r2SCAN+U predicts that monoclinic WO$_{2}$F (#15) has a mean free path at which the normalized cumulative κ$_{ph}$ reaches 0.5 at 300 K in r²SCAN+U BTE calculations of 11.6 nm, a Γ$_{4ph}$/Γ$_{total}$ of heat-carrying phonons at 300 K (r2SCAN+U, BTE) of 13.8 % and a fraction of bulk lattice thermal conductivity retained at a grain size of 50 nm (300 K, r2SCAN+U) of 78.8 %.
r2SCAN+U predicts that schafarzikite-type MnSb$_{2}$O$_{4}$ has a mean free path at which the normalized cumulative κ$_{ph}$ reaches 0.5 at 300 K in r²SCAN+U BTE calculations of 18.2 nm, a Γ$_{4ph}$/Γ$_{total}$ of heat-carrying phonons at 300 K (r2SCAN+U, BTE) of 20.0 % and a Δκ$_{lat}$/κ$_{lat}$ on full isotopic enrichment of every element (r2SCAN+U, 300 K) of 0.72 %.
r2SCAN+U predicts that tetragonal Li$_{2}$VF$_{6}$ (#136) has a mean free path at which the normalized cumulative κ$_{ph}$ reaches 0.5 at 300 K in r²SCAN+U BTE calculations of 5.8 nm, a Γ$_{4ph}$/Γ$_{total}$ of heat-carrying phonons at 300 K (r2SCAN+U, BTE) of 13.4 % and a Δκ$_{lat}$/κ$_{lat}$ on full isotopic enrichment of every element (r2SCAN+U, 300 K) of 0.15 %.
r2SCAN+U gives rhombohedral CaCoTi(AsO$_{4}$)$_{3}$ (#161) a mean free path at which the normalized cumulative κ$_{ph}$ reaches 0.5 at 300 K in r²SCAN+U BTE calculations of 3.8 nm and a Γ$_{4ph}$/Γ$_{total}$ of heat-carrying phonons at 300 K (r2SCAN+U, BTE) of 27.6 %.
r2SCAN+U predicts that V2Si4O11 (P-1) has a mean free path at which the normalized cumulative κ$_{ph}$ reaches 0.5 at 300 K in r²SCAN+U BTE calculations of 30.3 nm and a Γ$_{4ph}$/Γ$_{total}$ of heat-carrying phonons at 300 K (r2SCAN+U, BTE) of 14.0 %.
r2SCAN+U predicts that monoclinic Ca$_{2}$MnSbO$_{6}$ (#11) has a mean free path at which the normalized cumulative κ$_{ph}$ reaches 0.5 at 300 K in r²SCAN+U BTE calculations of 30.2 nm, a Γ$_{4ph}$/Γ$_{total}$ of heat-carrying phonons at 300 K (r2SCAN+U, BTE) of 14.3 % and a fraction of bulk lattice thermal conductivity retained at a grain size of 50 nm (300 K, r2SCAN+U) of 64.1 %.
r2SCAN+U predicts that Mn2SnO4 (P4322) has a mean free path at which the normalized cumulative κ$_{ph}$ reaches 0.5 at 300 K in r²SCAN+U BTE calculations of 157.8 nm and a 4ph share of the scattering rate of heat-carrying phonons (r2SCAN+U, 300 K) of 4.08 %.
r2SCAN+U gives monoclinic Li$_{4}$GaCr$_{3}$O$_{8}$ (#10) a mean free path at which the normalized cumulative κ$_{ph}$ reaches 0.5 at 300 K in r²SCAN+U BTE calculations of 27.9 nm and a Γ$_{4ph}$/Γ$_{total}$ of heat-carrying phonons at 300 K (r2SCAN+U, BTE) of 9.6 %.
r2SCAN+U predicts that melilite-type K$_{2}$CoV$_{2}$O$_{7}$ has a mean free path at which the normalized cumulative κ$_{ph}$ reaches 0.5 at 300 K in r²SCAN+U BTE calculations of 8.5 nm and a Γ$_{4ph}$/Γ$_{total}$ of heat-carrying phonons at 300 K (r2SCAN+U, BTE) of 30.6 %.
r2SCAN+U gives monoclinic CuInVO$_{5}$ (#14) a mean free path at which the normalized cumulative κ$_{ph}$ reaches 0.5 at 300 K in r²SCAN+U BTE calculations of 50.0 nm and a Γ$_{4ph}$/Γ$_{total}$ of heat-carrying phonons at 300 K (r2SCAN+U, BTE) of 7.5 %.
r2SCAN+U gives monoclinic MnF$_{3}$ (#15) a mean free path at which the normalized cumulative κ$_{ph}$ reaches 0.5 at 300 K in r²SCAN+U BTE calculations of 9.3 nm and a Γ$_{4ph}$/Γ$_{total}$ of heat-carrying phonons at 300 K (r2SCAN+U, BTE) of 10.8 %.
r2SCAN+U gives triclinic NiTaO$_{3}$ (#2) a mean free path at which the normalized cumulative κ$_{ph}$ reaches 0.5 at 300 K in r²SCAN+U BTE calculations of 68.3 nm and a Γ$_{4ph}$/Γ$_{total}$ of heat-carrying phonons at 300 K (r2SCAN+U, BTE) of 4.6 %.
r2SCAN+U predicts that CaMn2SnO6 (R3) has a mean free path at which the normalized cumulative κ$_{ph}$ reaches 0.5 at 300 K in r²SCAN+U BTE calculations of 47.8 nm and a Γ$_{4ph}$/Γ$_{total}$ of heat-carrying phonons at 300 K (r2SCAN+U, BTE) of 5.0 %.
r2SCAN+U predicts that trilayer nickelate La$_{4}$Ni$_{3}$O$_{8}$ has a mean free path at which the normalized cumulative κ$_{ph}$ reaches 0.5 at 300 K in r²SCAN+U BTE calculations of 14.2 nm and a Γ$_{4ph}$/Γ$_{total}$ of heat-carrying phonons at 300 K (r2SCAN+U, BTE) of 9.4 %.
r2SCAN+U predicts that monoclinic La$_{2}$MnTiO$_{6}$ (#14) has a mean free path at which the normalized cumulative κ$_{ph}$ reaches 0.5 at 300 K in r²SCAN+U BTE calculations of 43.3 nm and a Γ$_{4ph}$/Γ$_{total}$ of heat-carrying phonons at 300 K (r2SCAN+U, BTE) of 5.8 %.
r2SCAN+U predicts that wolframite-type MnMoO$_{4}$ has a mean free path at which the normalized cumulative κ$_{ph}$ reaches 0.5 at 300 K in r²SCAN+U BTE calculations of 11.5 nm and a Γ$_{4ph}$/Γ$_{total}$ of heat-carrying phonons at 300 K (r2SCAN+U, BTE) of 6.0 %.
r2SCAN+U predicts that monoclinic BaCuZnF$_{7}$ (#14) has a mean free path at which the normalized cumulative κ$_{ph}$ reaches 0.5 at 300 K in r²SCAN+U BTE calculations of 25.2 nm and a Γ$_{4ph}$/Γ$_{total}$ of heat-carrying phonons at 300 K (r2SCAN+U, BTE) of 6.7 %.
r2SCAN+U predicts that NaMn(CO3)2 (P-1) has a mean free path at which the normalized cumulative κ$_{ph}$ reaches 0.5 at 300 K in r²SCAN+U BTE calculations of 13.1 nm and a Γ$_{4ph}$/Γ$_{total}$ of heat-carrying phonons at 300 K (r2SCAN+U, BTE) of 13.0 %.
r2SCAN+U gives orthorhombic La$_{3}$VO$_{6}$ (#36) a mean free path at which the normalized cumulative κ$_{ph}$ reaches 0.5 at 300 K in r²SCAN+U BTE calculations of 34.6 nm and a Γ$_{4ph}$/Γ$_{total}$ of heat-carrying phonons at 300 K (r2SCAN+U, BTE) of 7.8 %.
r2SCAN+U gives rhombohedral Mn$_{3}$WO$_{6}$ (#148) a mean free path at which the normalized cumulative κ$_{ph}$ reaches 0.5 at 300 K in r²SCAN+U BTE calculations of 14.8 nm, a Γ$_{4ph}$/Γ$_{total}$ of heat-carrying phonons at 300 K (r2SCAN+U, BTE) of 12.2 % and a fraction of bulk lattice thermal conductivity retained at a grain size of 50 nm (300 K, r2SCAN+U) of 79.7 %.
r2SCAN+U gives orthorhombic LaMoO$_{3}$ (#62) a mean free path at which the normalized cumulative κ$_{ph}$ reaches 0.5 at 300 K in r²SCAN+U BTE calculations of 41.3 nm and a Γ$_{4ph}$/Γ$_{total}$ of heat-carrying phonons at 300 K (r2SCAN+U, BTE) of 8.4 %.
r2SCAN+U predicts that orthorhombic NaFeSnO$_{4}$ (#26) has a mean free path at which the normalized cumulative κ$_{ph}$ reaches 0.5 at 300 K in r²SCAN+U BTE calculations of 27.6 nm and a Γ$_{4ph}$/Γ$_{total}$ of heat-carrying phonons at 300 K (r2SCAN+U, BTE) of 7.8 %.
r2SCAN+U predicts that triclinic Cu$_{3}$Mo$_{2}$O$_{8}$(OH)$_{2}$ (#2) has a mean free path at which the normalized cumulative κ$_{ph}$ reaches 0.5 at 300 K in r²SCAN+U BTE calculations of 12.7 nm and a Γ$_{4ph}$/Γ$_{total}$ of heat-carrying phonons at 300 K (r2SCAN+U, BTE) of 22.7 %.
r2SCAN+U gives cubic Cu$_{2}$ZnMn$_{3}$O$_{8}$ (#212) a mean free path at which the normalized cumulative κ$_{ph}$ reaches 0.5 at 300 K in r²SCAN+U BTE calculations of 71.1 nm, a Γ$_{4ph}$/Γ$_{total}$ of heat-carrying phonons at 300 K (r2SCAN+U, BTE) of 4.8 % and a fraction of bulk lattice thermal conductivity retained at a grain size of 50 nm (300 K, r2SCAN+U) of 45.7 %.